aqueous [AuCl(H2O)3]²⁺ ion, singlet, square-planar structure by B3LYP-D4/C-PCM with no outer waters → bond length from Au to Cl 2.270 Å, shortest bond length from Au to water 2.015 Å, longest bond length from Au to water 2.074 Å